{"formula": "gas-phase reaction Ti(tBu)Cl3 → TiHCl3 + Me2C=CH2", "xc": "transition-state theory on ωB97M(2)//PBE0-D3(BJ)", "remark": "not checked against measurements", "log10 of the high-pressure rate constant in s⁻¹ (200 °C)": -2.5, "log10 of the high-pressure rate constant in s⁻¹ (300 °C)": 0.3, "log10 of the high-pressure rate constant in s⁻¹ (400 °C)": 2.3}
{"formula": "amorphous HfO2 with 6.7 OH per nm²", "case": "reaction [I]* + Hf(NMe2)4 → NMe2* + [I]Hf(NMe2)3 (Hf(NMe2)4 = tetrakis(dimethylamido)hafnium) at a full inhibitor layer of iodoethane (bound by EtI → C2H5* + I*; 1.7 per nm²), less one molecule per cell,, 1.19 nm² cell, gas at 10 Pa", "xc": "transition-state theory on optB88-vdW//r2SCAN+rVV10", "remark": "not checked against measurements; from a constrained structure, not a true saddle; in the adsorbed product the ligand only bridges to the surface; one patch of a glass that a learned potential made; other bonds change too; the constraint may raise the top; the separated products may be too high; with estimated vibrations", "log10 of the net rate per site in s⁻¹, ignoring competing reactions (150 °C)": -2.4, "log10 of the net rate per site in s⁻¹, ignoring competing reactions (250 °C)": -2.9, "log10 of the net rate per site in s⁻¹, ignoring competing reactions (350 °C)": -3.4}
{"formula": "hydroxylated wurtzite ZnO(0001), with 5.6 bridging OH per nm², after adsorbing 0.9 HCl per nm²", "case": "reaction HCl(g) → HCl(surface, split or whole), 1.08 nm² cell", "xc": "RPA@PBEsol//r2SCAN+rVV10", "remark": "not checked against measurements; a rebuilt layer, which a real surface needn't reach; the polar slab has an unscreened field", "mean reaction energy (from zero up to this coverage) [eV]": -2.18}
{"formula": "amorphous InGaZnO4 (cooled at 270 K/ps)", "case": "Zn atom (bonded to 4 O; 3.45 Å from the defect) at an O vacancy (charge 0; the missing O was bonded to 1 In, 1 Ga and 1 Zn; nearest metals Ga at 1.6 Å, In at 2.4 Å, Zn at 2.5 Å, Zn at 2.8 Å and In at 3.0 Å)", "xc": "r²SCAN", "remark": "not checked against measurements; a learned potential made the glass; it may ionize in a larger cell; with the core hole its sign may differ", "initial-state Zn 1s binding-energy shift (relative to its element's mean in the defect-free film) [eV]": 0.03, "initial-state Zn 1s binding-energy shift (relative to the same atom without the defect) [eV]": 0.02}
{"formula": "monoclinic ZrO2, space group P21/c, doped with gadolinium (12.5% of cation sites) and containing 3.12% compensating oxygen vacancies", "case": "on a (001) polar-phase template at 0% epitaxial strain, in its own energetically favored orientation, one Zr28Gd4O62 quasirandom configuration", "xc": "r²SCAN", "remark": "not checked against measurements", "shortest edge of the pseudocubic cell [Å]": 5.122, "middle edge of the pseudocubic cell [Å]": 5.309, "longest edge of the pseudocubic cell [Å]": 5.353}
{"formula": "Ti_3/α-cristobalite SiO2(101) with 4.9 single Si–OH groups per nm²", "case": "unreacted adsorbed state", "xc": "rev-vdW-DF2", "remark": "the same calculation in r2SCAN+rVV10 missed its lab check; may include a change of the surface itself; rests on an intact structure that is metastable against reacting with the surface; the flat form isn't level", "energy of the heaped or upright form less the flat-lying form [eV]": 0.79}
{"formula": "carbon at the coincidence-lattice interface between Mo(110) and the N-terminated (000-1) face of wurtzite-structure AlN", "case": "0.84 nm² of interface per solute atom, surface cell ratio 6:5, relative rotation 19.5°, residual AlN strain 1.4% / -0.6%", "xc": "PBEsol", "remark": "not checked against measurements; an idealized interface, with no sites tried inside the AlN", "segregation energy from an interstitial site in bulk Mo (negative if bound) (most stable site) [eV]": -1.15}
{"formula": "La-Ir compound La2Ir7", "sg": "R-3m, no. 166", "case": "r2SCAN lattice parameters and atomic positions", "xc": "r2SCAN + Boltzmann transport with a constant mean free path", "remark": "this method missed its lab check", "ordinary weak-field Hall coefficient at 295 K (negative if electron-like) (field along a) [×10⁻¹⁰ m³/C]": 1.92, "ordinary weak-field Hall coefficient at 295 K (negative if electron-like) (field along c) [×10⁻¹⁰ m³/C]": 2.70, "ordinary weak-field Hall coefficient at 295 K (negative if electron-like) (averaged over directions) [×10⁻¹⁰ m³/C]": 2.18}
{"formula": "a single Mo adatom on Cu(111) with Zr in a quarter of its top layer", "xc": "RPBE", "remark": "not checked against measurements; the added element's arrangement is assumed", "hopping diffusion barrier in the easiest direction [eV]": 0.048}
{"formula": "amorphous In-Ga-Zn-O (In:Ga:Zn = 2:1:1)", "case": "O atom (bonded to 1 In, 1 Ga and 1 Zn; 3.22 Å from the defect) at an O vacancy holding one H (charge +1; as H on metal; the missing O was bonded to 2 In and 2 Zn; nearest metals Zn at 1.8 Å, Zn at 2.0 Å, In at 2.3 Å, In at 2.6 Å and Ga at 3.4 Å)", "xc": "r²SCAN", "remark": "such values missed their lab check; a learned potential made the glass", "quadrupole coupling C_Q of ¹⁷O [MHz]": 4.46, "field-gradient asymmetry η": 0.55}
{"formula": "a Si dangling bond (backed by two N and one O) near the interface of Si4O5N2 on Si(001)", "case": "1.9 Å into the amorphous Si4O5N2 from interface 1, total charge 0, reaction: Si• + H2O → Si-OH + H", "xc": "RPBE + transition-state theory with a kT/h prefactor", "remark": "one path at one site in one model; an end point may not be fully relaxed; more than one step, with one saddle converged; not checked against measurements", "log10 of the zero-point-corrected reverse rate per second (at 125 °C)": 6.2, "log10 of the zero-point-corrected reverse rate per second (at 400 °C)": 9.1}
{"formula": "polar orthorhombic (Pca21) ZrO2 with Yb on 6.25% of the cation sites and compensating vacancies on 1.56% of the O sites", "case": "stress-free, one quasi-random Zr30Yb2O63 cell", "xc": "PBEsol", "mean static permittivity (at fixed strain)": 26.3, "static permittivity along the long axis a (at fixed strain)": 22.3, "static permittivity along b (at fixed strain)": 28.1, "static permittivity along the polar axis c (at fixed strain)": 28.4}
{"formula": "wurtzite-type AlN with zinc substituted on 12.5% and hafnium on 12.5% of the cation sites", "case": "zero pressure, one Al36Zn6Hf6N48 SQS", "xc": "PBEsol", "static permittivity perpendicular to c (at fixed strain)": 9.61, "static permittivity along c (at fixed strain)": 14.05}
{"formula": "Cl + Au system (two neutral atoms in free space)", "case": "lowest-energy electronic solution found, vs. two non-interacting atoms", "xc": "scalar-relativistic LDA", "remark": "not checked against measurements", "interaction energy (1.3 Å apart) [eV]": 31.53, "interaction energy (1.4 Å apart) [eV]": 18.31, "interaction energy (1.5 Å apart) [eV]": 9.692, "interaction energy (1.6 Å apart) [eV]": 4.123, "interaction energy (1.8 Å apart) [eV]": -1.567, "interaction energy (2 Å apart) [eV]": -3.485}
{"formula": "MgO (magnesium oxide)", "case": "Os_Mg center, charge-state-specific ground-state geometry", "xc": "DD-r2SCAN", "remark": "the supercell may bias an open shell's anisotropy; not checked against measurements", "slope of the formation energy with tensile biaxial strain in the (001) plane (charge +1, Fermi level at the valence band top, minimum over orientations) [meV/%]": -50, "slope of the formation energy with tensile biaxial strain in the (001) plane (charge +1, Fermi level at the valence band top, maximum over orientations) [meV/%]": -25, "slope of the formation energy with tensile strain under uniaxial stress along [110] (charge +1, Fermi level at the valence band top, minimum over orientations) [meV/%]": -23, "slope of the formation energy with tensile strain under uniaxial stress along [110] (charge +1, Fermi level at the valence band top, maximum over orientations) [meV/%]": -12}
{"formula": "ScAl7N8 (scandium aluminum nitride)", "sg": "Cm, no. 8", "case": "Co_i center, atomically ordered alloy, each species in equilibrium with its pure elemental phase", "xc": "HSE06", "remark": "a lower state may be missing; a hybrid suits this metal reservoir poorly; not checked against measurements", "formation energy with Fermi level in mid gap [eV]": 3.44, "most stable charge with Fermi level in mid gap [e]": 1, "formation energy with Fermi level at valence band top (charge +3) [eV]": -2.15, "formation energy with Fermi level at valence band top (charge +2) [eV]": -1.20, "formation energy with Fermi level at valence band top (charge +1) [eV]": 0.75, "formation energy with Fermi level at valence band top (charge 0) [eV]": 4.61}